First-principles data

## decomposition of the RhCl adsorbate to Rh and Cl adatoms on rhodium (211)
harmonic transition-state theory on r2SCAN+rVV10//rev-vdW-DF2 results
remark: the same calculation in rev-vdW-DF2 missed its lab check on barriers; the slab's lower magnetic state isn't used
log10 of the forward rate constant in s⁻¹ (200 °C): 10.3
log10 of the forward rate constant in s⁻¹ (300 °C): 10.7
log10 of the forward rate constant in s⁻¹ (400 °C): 11.0
log10 of the backward rate constant in s⁻¹ (300 °C, per site at unit coverages): 10.5

## the reaction Al(C2H5)2(EtCp)* → Al(C2H5)(EtCp)* + C2H5* on Al/Co-terminated CoAl(110)
harmonic transition-state theory on r2SCAN+rVV10//rev-vdW-DF2 results
remark: the same calculation in rev-vdW-DF2 missed its lab check on barriers; the slab's lower magnetic state isn't used
log10 of the forward rate constant in s⁻¹ (200 °C): 12.4
log10 of the forward rate constant in s⁻¹ (300 °C): 12.4
log10 of the forward rate constant in s⁻¹ (400 °C): 12.4
log10 of the reaction probability per collision from the gas (300 °C): 0.0

## the reaction N2H4* + I* → NH2NH* + HI* on Mo(111)
harmonic transition-state theory on r2SCAN+rVV10//rev-vdW-DF2 results
remark: the same calculation in rev-vdW-DF2 missed its lab check on barriers
log10 of the forward rate constant in s⁻¹ (200 °C, per site at unit coverages): -11.2
log10 of the forward rate constant in s⁻¹ (300 °C, per site at unit coverages): -6.7
log10 of the forward rate constant in s⁻¹ (400 °C, per site at unit coverages): -3.5
log10 of the backward rate constant in s⁻¹ (300 °C, per site at unit coverages): 4.0

## Al(N(CH<sub>3</sub>)<sub>2</sub>)3* + TiCl<sub>4</sub>* → Al(N(CH<sub>3</sub>)<sub>2</sub>)3Cl* + TiCl<sub>3</sub>* on the Al-terminated Al<sub>3</sub>Ti(110) surface
harmonic transition-state theory on rev-vdW-DF2 results
remark: this method missed its lab check on barriers
log10 of the forward rate constant in s⁻¹ (200 °C, per site at unit coverages): -0.2
log10 of the forward rate constant in s⁻¹ (300 °C, per site at unit coverages): 2.2
log10 of the forward rate constant in s⁻¹ (400 °C, per site at unit coverages): 3.9
log10 of the backward rate constant in s⁻¹ (300 °C, per site at unit coverages): 7.7

## the reaction CH3CH2C* → CH3CHC* + H* on Ru/Si-terminated CsCl-type RuSi(110)
harmonic transition-state theory on rev-vdW-DF2 results
remark: this method missed its lab check on barriers
log10 of the forward rate constant in s⁻¹ (200 °C): 9.9
log10 of the forward rate constant in s⁻¹ (300 °C): 10.4
log10 of the forward rate constant in s⁻¹ (400 °C): 10.8
log10 of the backward rate constant in s⁻¹ (300 °C, per site at unit coverages): 9.4

## reaction CH3CH* → CH3C* + H* on Si-terminated ZrSi2(021) (axes c < a < b)
harmonic transition-state theory on optB88-vdW//rev-vdW-DF2 results
remark: the same calculation in rev-vdW-DF2 missed its lab check on barriers
log10 of the forward rate constant in s⁻¹ (200 °C): 5.7
log10 of the forward rate constant in s⁻¹ (300 °C): 7.0
log10 of the forward rate constant in s⁻¹ (400 °C): 7.9
log10 of the backward rate constant in s⁻¹ (300 °C, per site at unit coverages): 3.9

## bond scission of adsorbed IrO<sub>2</sub> that gives IrO* and O* on iridium (211)
harmonic transition-state theory on RPBE//rev-vdW-DF2 results
log10 of the forward rate constant in s⁻¹ (200 °C): 12.0
log10 of the forward rate constant in s⁻¹ (300 °C): 12.2
log10 of the forward rate constant in s⁻¹ (400 °C): 12.4
log10 of the backward rate constant in s⁻¹ (300 °C, per site at unit coverages): 1.2

## the reaction CH2N* → HCN* + H* on Si-terminated Mo5Si3(110)
harmonic transition-state theory on optB88-vdW//rev-vdW-DF2 results
remark: the same calculation in rev-vdW-DF2 missed its lab check on barriers; the barrier may be too low, as DFT didn't follow the whole path
log10 of the forward rate constant in s⁻¹ (200 °C): 2.2
log10 of the forward rate constant in s⁻¹ (300 °C): 4.2
log10 of the forward rate constant in s⁻¹ (400 °C): 5.6
log10 of the backward rate constant in s⁻¹ (300 °C, per site at unit coverages): 6.7

## conversion of surface-bound Me-amd and HCOOH into surface-bound HMe-amd and HCOO on ruthenium (0001), HMe-amd: N,N'-dimethylacetamidine, Me-amd: N,N'-dimethylacetamidinate
harmonic transition-state theory on optB88-vdW//rev-vdW-DF2 results
remark: the same calculation in rev-vdW-DF2 missed its lab check on barriers
log10 of the forward rate constant in s⁻¹ (200 °C, per site at unit coverages): 9.6
log10 of the forward rate constant in s⁻¹ (300 °C, per site at unit coverages): 9.9
log10 of the forward rate constant in s⁻¹ (400 °C, per site at unit coverages): 10.1
log10 of the backward rate constant in s⁻¹ (300 °C, per site at unit coverages): 5.9

## surface reaction MoO(NH<sub>2</sub>)(OH)(ads) → MoO(NH)(OH)(ads) + H(ads) on the Mo/N-terminated (001) plane of β-Mo<sub>2</sub>N
harmonic transition-state theory on RPBE//rev-vdW-DF2 results
remark: the program warned about an electronic state
log10 of the forward rate constant in s⁻¹ (200 °C): 0.4
log10 of the forward rate constant in s⁻¹ (300 °C): 2.7
log10 of the forward rate constant in s⁻¹ (400 °C): 4.4
log10 of the backward rate constant in s⁻¹ (300 °C, per site at unit coverages): 1.5

## step Ti(CH₃)I₃* + H* → TiI₃* + CH₄* on the Al-terminated γ-TiAl(110) surface
harmonic transition-state theory on optB88-vdW//rev-vdW-DF2 results
remark: the same calculation in rev-vdW-DF2 missed its lab check on barriers
log10 of the forward rate constant in s⁻¹ (200 °C, per site at unit coverages): -3.1
log10 of the forward rate constant in s⁻¹ (300 °C, per site at unit coverages): -0.2
log10 of the forward rate constant in s⁻¹ (400 °C, per site at unit coverages): 1.8
log10 of the backward rate constant in s⁻¹ (300 °C, per site at unit coverages): -2.8

## surface reaction Ti(NH<sub>2</sub>)Br<sub>4</sub>_ads → TiBr<sub>4</sub>_ads + NH<sub>2</sub>_ads at the N/Ti-terminated (100) surface of TiN
harmonic transition-state theory on rev-vdW-DF2 results
remark: this method missed its lab check on barriers
log10 of the forward rate constant in s⁻¹ (200 °C): 1.0
log10 of the forward rate constant in s⁻¹ (300 °C): 3.1
log10 of the forward rate constant in s⁻¹ (400 °C): 4.5
log10 of the backward rate constant in s⁻¹ (300 °C, per site at unit coverages): 2.0

## SiCl<sub>3</sub>CH<sub>3</sub>(a) → CH<sub>3</sub>(a) + SiCl<sub>3</sub>(a) on the tungsten (110) surface
harmonic transition-state theory on RPBE//rev-vdW-DF2 results
remark: the path may rise further; only an estimate, as no saddle converged; further bonds break past the saddle; the reactant is unbound in this method, so this means little
log10 of the forward rate constant in s⁻¹ (200 °C): 10.7
log10 of the forward rate constant in s⁻¹ (300 °C): 11.0
log10 of the forward rate constant in s⁻¹ (400 °C): 11.1

## the reaction Cu(acac)* → Cu(CH3C(O)CHC(CH2)O)* + H* on Al-terminated θ-CuAl2(001), acac: acetylacetonate
harmonic transition-state theory on r2SCAN+rVV10//rev-vdW-DF2 results
remark: the same calculation in rev-vdW-DF2 missed its lab check on barriers; the surface itself rearranges
log10 of the forward rate constant in s⁻¹ (200 °C): -2.2
log10 of the forward rate constant in s⁻¹ (300 °C): 0.6
log10 of the forward rate constant in s⁻¹ (400 °C): 2.6
log10 of the backward rate constant in s⁻¹ (300 °C, per site at unit coverages): 4.1

## the reaction Al(CH3CH(CH2)CH3)3* → Al(CH3CH(CH2)CH3)2* + CH3CH(CH2)CH3* on Al/Ni-terminated NiAl(110) precovered with 3.0 (Cp) per nm², 1.64 nm² cell
harmonic transition-state theory on rev-vdW-DF2 results
remark: this method missed its lab check on clean surfaces' barriers; it may split as it lands; the barrier may be too high, as the path starts above the reactants' lowest state; the saddle has no imaginary mode on a rigid slab; may be too fast, as any rise to the separated fragments isn't counted
log10 of the forward rate constant in s⁻¹ (200 °C): -8.7
log10 of the forward rate constant in s⁻¹ (300 °C): -5.4
log10 of the forward rate constant in s⁻¹ (400 °C): -3.0

## the reaction CH3O* → HCHO* + H* on Si-terminated PtSi(011) (axes b < a < c)
harmonic transition-state theory on r2SCAN+rVV10//rev-vdW-DF2 results
remark: the same calculation in rev-vdW-DF2 missed its lab check on barriers
log10 of the forward rate constant in s⁻¹ (200 °C): -1.5
log10 of the forward rate constant in s⁻¹ (300 °C): 0.9
log10 of the forward rate constant in s⁻¹ (400 °C): 2.6
log10 of the backward rate constant in s⁻¹ (300 °C, per site at unit coverages): 1.5

## elementary step RuCl₂(CO)₃* + AlH₂* → RuCl(CO)₃* + AlH₂Cl* on Al-terminated RuAl(100)
harmonic transition-state theory on optB88-vdW//rev-vdW-DF2 results
remark: the same calculation in rev-vdW-DF2 missed its lab check on barriers; only an estimate, as no saddle converged
log10 of the forward rate constant in s⁻¹ (200 °C, per site at unit coverages): 5.9
log10 of the forward rate constant in s⁻¹ (300 °C, per site at unit coverages): 7.1
log10 of the forward rate constant in s⁻¹ (400 °C, per site at unit coverages): 8.1
log10 of the backward rate constant in s⁻¹ (300 °C, per site at unit coverages): 0.6

## CH<sub>3</sub>OH(ads) → CH<sub>3</sub>(ads) + OH(ads) on NiSi(010) (Ni–Si termination, axis order b < a < c)
harmonic transition-state theory on RPBE//rev-vdW-DF2 results
log10 of the forward rate constant in s⁻¹ (200 °C): 4.1
log10 of the forward rate constant in s⁻¹ (300 °C): 5.9
log10 of the forward rate constant in s⁻¹ (400 °C): 7.2
log10 of the backward rate constant in s⁻¹ (300 °C, per site at unit coverages): -9.8
log10 of the reaction probability per collision from the gas (300 °C): -8.7

## the reaction SiH3I* → SiH3* + I* on Si-terminated MnP-type RhSi(011) (axes b < a < c)
harmonic transition-state theory on RPBE//rev-vdW-DF2 results
remark: a pose with a barely broken bond is lower; no saddle was found on the path
log10 of the forward rate constant in s⁻¹ (200 °C): 11.2
log10 of the forward rate constant in s⁻¹ (300 °C): 11.8
log10 of the forward rate constant in s⁻¹ (400 °C): 12.3

## reaction SiH3N(CH3)2* → SiH2N(CH3)2* + H* on Ni-terminated δ-Ni2Si(100) (axes b < a < c) precovered with 1.3 iPr-amd per nm², 1.57 nm² cell, iPr-amd: N,N'-diisopropylacetamidinate
harmonic transition-state theory on r2SCAN+rVV10//rev-vdW-DF2 results
remark: the same calculation in rev-vdW-DF2 missed its lab check on clean surfaces' barriers; the surface itself rearranges; the layer rearranges into a higher form than its reference, and a lower one may exist; may be too fast, as any rise to the separated fragments isn't counted
log10 of the forward rate constant in s⁻¹ (200 °C): 10.6
log10 of the forward rate constant in s⁻¹ (300 °C): 10.8
log10 of the forward rate constant in s⁻¹ (400 °C): 11.0

## decomposition of the CuI adsorbate to Cu and I adatoms on copper (111)
harmonic transition-state theory on rev-vdW-DF2 results
remark: this method missed its lab check on barriers
log10 of the forward rate constant in s⁻¹ (200 °C): 11.0
log10 of the forward rate constant in s⁻¹ (300 °C): 11.2
log10 of the forward rate constant in s⁻¹ (400 °C): 11.4
log10 of the backward rate constant in s⁻¹ (300 °C, per site at unit coverages): 11.5
log10 of the reaction probability per collision from the gas (300 °C): 0.0

## reaction Ti(CH2)* → Ti* + CH2* on Si-terminated TiSi(210) (axes b < c < a)
harmonic transition-state theory on optB88-vdW//rev-vdW-DF2 results
remark: the same calculation in rev-vdW-DF2 missed its lab check on barriers
log10 of the forward rate constant in s⁻¹ (200 °C): 7.5
log10 of the forward rate constant in s⁻¹ (300 °C): 8.6
log10 of the forward rate constant in s⁻¹ (400 °C): 9.3
log10 of the backward rate constant in s⁻¹ (300 °C, per site at unit coverages): 11.3

## SiH<sub>2</sub>I<sub>2</sub>* ⟶ SiH<sub>2</sub>I* + I* at the Si-terminated (011) facet of IrSi (lattice constants b < a < c)
harmonic transition-state theory on r2SCAN+rVV10//rev-vdW-DF2 results
remark: the same calculation in rev-vdW-DF2 missed its lab check on barriers; it probably has a faster way to split; the saddle is mainly another motion than the bond's breaking; further bonds break past the saddle
log10 of the forward rate constant in s⁻¹ (200 °C): 9.5
log10 of the forward rate constant in s⁻¹ (300 °C): 10.0
log10 of the forward rate constant in s⁻¹ (400 °C): 10.3
log10 of the backward rate constant in s⁻¹ (300 °C, per site at unit coverages): -8.8
log10 of the reaction probability per collision from the gas (300 °C): -0.1

## elementary step AlH(CH<sub>3</sub>)I* + * → AlH(CH<sub>3</sub>)* + I* on Al<sub>3</sub>Ta(110) with Al termination
harmonic transition-state theory on RPBE//rev-vdW-DF2 results
log10 of the forward rate constant in s⁻¹ (200 °C): 8.2
log10 of the forward rate constant in s⁻¹ (300 °C): 8.9
log10 of the forward rate constant in s⁻¹ (400 °C): 9.3
log10 of the backward rate constant in s⁻¹ (300 °C, per site at unit coverages): 10.2
log10 of the reaction probability per collision from the gas (300 °C): 0.0